Calculated properties

Crystal & Case & Theory & Remark & Shortest cell edge in the pseudocubic setting [angstrom] & b$_{pc}$ (a$_{pc}$ ≤ b$_{pc}$ ≤ c$_{pc}$) [angstrom] & Longest pseudocubic lattice parameter [angstrom] \\
\hline
tetragonal (P42/nmc) Hf0.5Zr0.5O2 with Sn on 6.25% of the cation sites & clamped to the polar phase's (001) plane at 0% biaxial strain, in its own lowest orientation, one quasi-random Hf15Zr15Sn2O64 cell & DFT-r2SCAN & not checked against measurements & 5.047 & 5.090 & 5.275 \\
antipolar Pbca phase of HfO$_2$ with 6.25% Ce substitution on the cation sublattice & lattice-matched to the polar phase's (001) plane under -1% biaxial strain, own minimum-energy orientation, cation disorder from a single Hf$_{30}$Ce$_2$O$_{64}$ SQS & r²SCAN+rVV10 & not checked against measurements & 4.996 & 5.099 & 5.199 \\
polar orthorhombic (Pca21) ZrO2 with Ge on 6.25% of the cation sites & clamped to the polar phase's (111) plane at -2% biaxial strain, in its own lowest orientation, one quasi-random Zr30Ge2O64 cell & r²SCAN+rVV10 & not checked against measurements & 5.010 & 5.032 & 5.265 \\
Gd/Nb co-doped orthorhombic Pbcn HfO$_2$ with 6.25% Gd and 6.25% Nb on the cation sites & relaxed lattice parameters and positions (zero stress), one Hf$_{28}$Gd$_2$Nb$_2$O$_{64}$ SQS, no configurational averaging & r²SCAN+rVV10 & not checked against measurements & 4.936 & 5.204 & 5.704 \\
Al/Ta co-doped tetragonal HfO$_2$ (P42/nmc) with 6.25% Al and 6.25% Ta on the cation sites & relaxed lattice parameters and positions (zero stress), one Hf$_{28}$Al$_2$Ta$_2$O$_{64}$ SQS, no configurational averaging & DFT-PBEsol & not checked against measurements; the tetragonal cell is distorted, and is tetragonal only on average & 5.031 & 5.073 & 5.217 \\
P42/nmc tetragonal Hf$_{0.5}$Zr$_{0.5}$O$_2$, Tb on 12.5% of cation sites, compensating O vacancies on 3.12% of O sites & relaxed lattice parameters and positions (zero stress), one Hf$_{14}$Zr$_{14}$Tb$_4$O$_{62}$ SQS, no configurational averaging & DFT-PBEsol & not checked against measurements; the tetragonal cell is distorted, and is tetragonal only on average; nearer to cubic than to tetragonal & 5.111 & 5.121 & 5.127 \\
tetragonal (P42/nmc) HfO2 with Ba on 3.12% of the cation sites and compensating vacancies on 1.56% of the O sites & clamped to the polar phase's (001) plane at -2% biaxial strain, in its own lowest orientation, one quasi-random Hf31BaO63 cell & DFT-PBEsol & not checked against measurements; the tetragonal cell is distorted, and is tetragonal only on average & 4.920 & 5.144 & 5.165 \\
antipolar HfO$_2$ (Pbca, No. 61) with 3.12% N occupancy of the anion positions and 1.56% of the O positions unoccupied to compensate & Hf$_{32}$O$_{61}$N$_2$ periodic cell, no epitaxial constraint, relaxed lattice & DFT (LDA) & not checked against measurements & 4.955 & 5.021 & 5.174 \\